At the HSE level, a neutral vacant Hg site (Va_Hg) in mercury antimonide HgSb2 (No. 164) (supercell of 27 atoms) (remark: doubtful) shows a density of states within about 0.4 eV of the Fermi level of 0.264 states/eV per atom.
According to HSE, a Ge atom occupying an In lattice site (Ge_In) in intermetallic Au2Zn2In (No. 139) (sublattice concentration 1/5) has a density of states within about 0.4 eV of the Fermi level of 0.259 states/eV per atom.
According to MGGAC, neutral O at an interstitial site (O_i) in barium platinum nitride BaPtN (No. 131) (supercell of 24 atoms) has a density of states within about 0.4 eV of the Fermi level of 0.327 states/eV per atom.
At the r²SCAN level, a Mn atom occupying an Al lattice site (Mn_Al) in fluorite-type Al2Pt (sublattice concentration 1/16) shows a density of states within about 0.4 eV of the Fermi level of 0.384 states/eV per atom, a spin polarisation near the Fermi level of -3.19 %, a net spin moment of the cell of 4.246 μB and a largest spin moment on one atom of 4.120 μB.
At the TM level, a neutral Ca vacancy (site 3 of 3) in Ca5Mg (P4/mmm) (24-atom cell) shows a density of states within about 0.4 eV of the Fermi level of 1.114 states/eV per atom.
At the GGA-PBEsol level, the zirconium titanium vanadium carbide ZrTi2V3C6 (No. 2) shows a density of states within about 0.4 eV of the Fermi level of 0.400 states/eV per atom.
At the GGA-PBEsol level, neutral antisite C on the N sublattice (C_N) (site 1 of 3) in C3MoN3Nb5 (No. 156) (supercell of 48 atoms) shows a density of states within about 0.4 eV of the Fermi level of 0.389 states/eV per atom.
According to HSE, an As atom occupying a P lattice site (As_P) in strontium rhodium phosphide SrRh2P2 (No. 139) (sublattice concentration 1/10) has a density of states within about 0.4 eV of the Fermi level of 0.450 states/eV per atom.
At the HSE level, a Se atom occupying a P lattice site (Se_P) in filled skutterudite Fe4P12Y (with 8.33% selenium) (remark: doubtful: the average over energy may be far from the value at the Fermi level itself, and can even change the other way) shows a density of states within about 0.4 eV of the Fermi level of 0.043 states/eV per atom.
According to HSE, a neutral Nb vacancy (site 4 of 5) in TiNb14Al (P4/mmm) (32-atom cell) has a density of states within about 0.4 eV of the Fermi level of 0.858 states/eV per atom.
At the rMGGAC level, a B atom occupying a C lattice site (B_C) in chromium carbide Cr23C6 (No. 225) (sublattice concentration 1/6) shows a density of states within about 0.4 eV of the Fermi level of 0.782 states/eV per atom.
At the r²SCAN level, a neutral vacant Y site (Va_Y) (12-fold site) in intermetallic Y6GaBi2 (No. 189) (supercell of 27 atoms) shows a density of states within about 0.4 eV of the Fermi level of 1.084 states/eV per atom.
At the WC level, Hg substituting for Al (site 1 of 3) in MgLa2Zn3Al4 (C222) (1 in 12) shows a density of states within about 0.4 eV of the Fermi level of 0.360 states/eV per atom.
At the optB88-vdW level, ordered FeS0.5Te0.5 (No. 99) shows a density of states within about 0.4 eV of the Fermi level of 0.793 states/eV per atom.
According to SCAN+rVV10, a Pb atom occupying an As lattice site (Pb_As) (site 1 of 3) in yttrium iridium nickel arsenide Y2IrNi3As4 (No. 115) (sublattice concentration 1/16) has a density of states within about 0.4 eV of the Fermi level of 0.485 states/eV per atom.
According to HISS, MgRh2Pt (P4/mmm) has a density of states within about 0.4 eV of the Fermi level of 0.424 states/eV per atom.